Simulation summary

[DFT (LDA)] TlTa3 in P4/mmm, #123, at p = 1.5 GPa: density of states within about 0.2 eV of the Fermi level = 0.540 states/eV per atom, mean Fermi velocity = 3.642 10⁵ m/s
[rSCAN] WNb4CN4 in P-6m2, #187: density of states within about 0.2 eV of the Fermi level = 0.246 states/eV per atom
[DFT-PBEsol] Ni5Ge in C2/m, #12: density of states within about 0.2 eV of the Fermi level = 1.315 states/eV per atom, spin polarisation near the Fermi level = -22.02 %, shear modulus (Hill average) = 76.33 GPa, Young's modulus (Hill average) = 205.5 GPa, largest spin moment on one atom = 0.172 μB, Poisson's ratio (Hill average) = 0.346
[DFT-PBEsol] InRu2Nb in Fm-3m, #225: density of states within about 0.2 eV of the Fermi level = 0.104 states/eV per atom, Drude plasma energy (mean over directions) = 1.591 eV, resistivity times mean free path, ρλ (mean over directions) = 89.10 10⁻¹⁶ Ω m²
[DFT-r2SCAN] AlPdCaSi2 in I-4m2, #119, biaxially strained by +2.4% in the (100) plane: density of states within about 0.2 eV of the Fermi level = 0.206 states/eV per atom, energy relative to the unstrained cell = 12.69 meV/atom, mean in-plane stress, positive in tension = 4.664 GPa
[DFT-PBEsol] TiTa2C3 in I4/mmm, #139: density of states within about 0.2 eV of the Fermi level = 0.309 states/eV per atom, shear modulus (Hill average) = 229.2 GPa, Young's modulus (Hill average) = 554.7 GPa, elastic constant C11 = 612.2 GPa, elastic constant C12 = 227.0 GPa, elastic constant C13 = 125.3 GPa
[DFT-r2SCAN] MnCu4Se4 in I-42m, #121, at p = 8 GPa: density of states within about 0.2 eV of the Fermi level = 0.403 states/eV per atom, spin polarisation near the Fermi level = 46.92 %, largest spin moment on one atom = 3.739 μB
[DFT-r2SCAN] NiNb5 in P4/mmm, #123: density of states within about 0.2 eV of the Fermi level = 1.143 states/eV per atom